{"formula": "CsRbK2Lu4P4O2", "sg": "Amm2", "xc": "SCAN+rVV10", "calculated band gap [eV]": 0.39}
{"formula": "tetragonal NaFeP", "sg": "No. 129", "case": "(101) face, 16.4 Å thick film", "xc": "PBEsol", "surface energy [J/m²]": 1.33}
{"formula": "Pd5Ag4", "sg": "I4/mmm", "case": "(100) surface, 4.2 Å film", "xc": "r²SCAN", "mean distance to the nearest neighbour [Å]": 2.724, "distance between the film's outermost nuclei [Å]": 2.853, "shortest distance between two atoms [Å]": 2.641}
{"formula": "tetragonal MoAl", "sg": "No. 129", "case": "(100) face, 8.0 Å thick film", "xc": "r²SCAN+SOC", "work function [eV]": 4.08}
{"formula": "monoclinic calcium metavanadate", "sg": "No. 12", "case": "S-on-O substitution (S_O) (site 1 of 3), on 1 of 36 sublattice sites", "xc": "LDA", "remark": "doubtful: it includes the strain energy of another functional's geometry", "substitution energy [eV]": 3.07}
{"formula": "cubic FeCoNiAl", "sg": "No. 216", "case": "Ir-on-Co substitution (Ir_Co), on 1 of 8 sublattice sites", "xc": "HSE12s", "density of states within about 0.4 eV of the Fermi level [states/eV per atom]": 0.119, "spin polarisation near the Fermi level [%]": 70.18, "net spin moment of the cell [μB]": 48, "largest spin moment on one atom [μB]": 3.683}
{"formula": "Cu3PS4", "sg": "Pmn21", "case": "Sb substituting for S (site 2 of 3), 6.25% Sb", "xc": "r²SCAN", "lattice constant a [Å]": 7.231, "lattice constant b [Å]": 6.356, "lattice constant c [Å]": 6.120, "mean distance from the doped site to its 4 nearest neighbours [Å]": 2.476, "change in volume per atom [%]": 2.568}
{"formula": "cubic Sc2PtPd", "sg": "No. 225", "case": "(110) face, 6.9 Å thick film", "xc": "r²SCAN", "mean distance to the nearest neighbour [Å]": 2.760, "distance between the film's outermost nuclei [Å]": 4.672, "shortest distance between two atoms [Å]": 2.671}
{"formula": "akimotoite (magnesium metasilicate)", "case": "Fe-on-Si substitution (Fe_Si), 12.5% Fe-doped", "xc": "r²SCAN", "remark": "doubtful: the run may have ended in a false, metastable or unconverged electronic or spin state", "lattice constant a [Å]": 4.766, "lattice constant c [Å]": 13.58, "mean distance from the doped site to its 6 nearest neighbours [Å]": 1.919, "change in volume per atom [%]": 1.625}
{"formula": "Sc2RhGa8", "sg": "Cmmm", "xc": "optB86b-vdW", "density of states within about 0.4 eV of the Fermi level [states/eV per atom]": 0.335}
{"formula": "monoclinic CaPt4Au8", "sg": "No. 12", "case": "neutral missing Au atom (V_Au) (next to 5 Au, 1 Ca and 4 Pt), supercell size: 26 atoms, reference: pure elements", "xc": "r²SCAN", "formation energy [eV]": 0.62}
{"formula": "orthorhombic MgTa2N4", "sg": "No. 63", "case": "neutral missing N atom (V_N) (next to 4 Ta), supercell size: 42 atoms", "xc": "HSE06", "calculated gap between filled and empty levels [eV]": 0.000}
{"formula": "tetragonal NbRhAu", "sg": "No. 107", "case": "(110) face, 11.9 Å thick film", "xc": "LDA", "remark": "doubtful: it includes the strain energy of another functional's geometry", "surface energy [J/m²]": 2.10}
{"formula": "antiperovskite Sr3SnO", "xc": "LDA", "calculated band gap [eV]": 0.00}
{"formula": "NaMn3O6", "sg": "C2/m", "case": "P substituting for O (site 1 of 2), 1 in 18", "xc": "r²SCAN", "lattice constant a [Å]": 4.968, "lattice constant b [Å]": 8.568, "lattice constant c [Å]": 6.238, "mean distance from the doped site to its 3 nearest neighbours [Å]": 2.299, "change in volume per atom [%]": 4.344}
{"formula": "Ag3AsO4", "sg": "P-43n", "case": "Al substituting for Ag, 8.33% Al", "xc": "r²SCAN", "density of states within about 0.4 eV of the Fermi level [states/eV per atom]": 0.055}
{"formula": "tetragonal ordered Na0.5Li0.5BaH3", "sg": "No. 123", "case": "neutral missing Na atom (V_Na), supercell size: 40 atoms", "xc": "PBEsol", "calculated widest gap near the Fermi level [eV]": 1.992, "calculated gap between filled and empty levels [eV]": 0.000}
{"formula": "rhombohedral Sc3Pd4Ag", "sg": "No. 166", "case": "Cu-on-Pd substitution (Cu_Pd) (next to 3 Ag, 6 Pd and 5 Sc), on 1 of 16 sublattice sites", "xc": "r²SCAN", "substitution energy [eV]": 1.22}
{"formula": "tetragonal Hf3P", "sg": "No. 82", "case": "(110) face, 15.0 Å thick film", "xc": "HSE06", "work function [eV]": 3.31}
{"formula": "trigonal BaSr2Ca4", "sg": "No. 156", "case": "(11-20) face, 10.0 Å thick film", "xc": "r²SCAN+SOC", "work function [eV]": 2.60}
{"formula": "monoclinic La8Ag2Al", "sg": "No. 12", "xc": "optB86b-vdW", "remark": "doubtful: it includes the strain energy of another functional's geometry", "formation energy [eV per atom]": -0.15}
{"formula": "RbAgHgSe2", "sg": "C2/m", "case": "(010) surface, 4.4 Å film", "xc": "LDA", "calculated band gap [eV]": 1.99}
{"formula": "tetragonal ordered Rb0.5Na0.5MgBi", "sg": "No. 99", "case": "neutral missing Na atom (V_Na), supercell size: 24 atoms", "xc": "PBEsol", "calculated widest gap near the Fermi level [eV]": 0.280, "calculated gap between filled and empty levels [eV]": 0.000}
{"formula": "SrCrF6", "sg": "R-3m", "case": "(11-20) surface, 7.1 Å film", "xc": "MS0", "largest spin moment on one atom [μB]": 1.868}
{"formula": "triclinic ScIn5CN5", "sg": "No. 1", "case": "dopants on nearby sites", "xc": "PBEsol", "calculated widest gap near the Fermi level [eV]": 0.402, "calculated gap between filled and empty levels [eV]": 0.402}
{"formula": "monoclinic strontium orthogermanate", "sg": "No. 14", "case": "H-on-O substitution (H_O) (site 3 of 4), on 1 of 16 sublattice sites", "xc": "TASK", "net spin moment of the cell [μB]": 0.999, "largest spin moment on one atom [μB]": 0.252}
{"formula": "HfGeTe", "case": "(100) slab, thickness of about 10 Å, with substitution of the outermost Ge by Si", "xc": "PBEsol", "work function [eV]": 4.43}
{"formula": "trigonal B6PAs3Sb2", "sg": "No. 156", "case": "neutral interstitial O atom (O_i), supercell size: 48 atoms", "xc": "HSE06", "calculated widest gap near the Fermi level [eV]": 0.666, "calculated gap between filled and empty levels [eV]": 0.666}
{"formula": "trigonal Zr3PtPd2Al3", "sg": "No. 157", "case": "Cu-on-Pd substitution (Cu_Pd), on 1 of 6 sublattice sites", "xc": "PBEsol", "density of states within about 0.4 eV of the Fermi level [states/eV per atom]": 0.673}
{"formula": "trigonal TaSn2SSe5", "sg": "No. 156", "case": "neutral S-on-Se antisite (S_Se) (site 2 of 5), supercell size: 36 atoms", "xc": "rVV10", "density of states within about 0.4 eV of the Fermi level [states/eV per atom]": 0.282}
{"formula": "tetragonal V4CoNi4", "sg": "No. 139", "xc": "r²SCAN", "calculated band gap [eV]": 0.00}
{"formula": "monoclinic CuIn2S2Se2", "sg": "No. 5", "case": "neutral Se-on-Cu antisite (Se_Cu), supercell size: 35 atoms", "xc": "r²SCAN", "mean outward shift of the defect site's first shell of neighbours [Å]": 0.176, "largest shift of a host atom [Å]": 0.242}